DFT results

## a free-standing (0001) film of 7 cation layers cut from α (corundum, R-3c) Al2O3, indexed on a 4.8 × 4.8 × 13.0 Å cell, 2×2 cell, bare, doped with 1 Ga for Al per 78 Å² cell, dopants in the second cation layer
one-shot HSE06 on r2SCAN+rVV10 orbitals and geometries results
remark: not checked against measurements
solution energy (taking up β-Ga2O3 and giving off corundum): 0.234 eV per Ga

## a free-standing (101) film of 6 cation layers cut from tetragonal (P42/nmc) Hf0.5Zr0.5O2, indexed on a 3.6 × 3.6 × 5.2 Å cell, Hf and Zr in alternate planes, bare, doped with 2 Ga for Hf and 1 O vacancy per 45 Å² cell, dopants in the outermost cation layer
PBEsol on r2SCAN+rVV10 geometries results
remark: not checked against measurements; the doped film is only metastable
solution energy per Ga from beta-Ga₂O₃, precipitating monoclinic HfO₂: 0.192 eV per Ga
dopant-induced shift in the vacuum-level step ΔE_vac (dopant side minus far side): 0.02 eV

## freestanding rutile-type TiO₂ (P42/mnm) nanosheet with (110) faces and a thickness of 6 cation layers, p(2×1), clean surfaces, 2 substitutional Ga at Ti sites with 1 O vacancy per 38 Å² cell, dopants in the middle of the film
r2SCAN+rVV10 results
remark: not checked against measurements
solution energy (taking up β-Ga2O3 and giving off rutile TiO2): 0.929 eV per Ga
vacuum-level step change abs(ΔE_vac(doped) − ΔE_vac(undoped)): 0.37 eV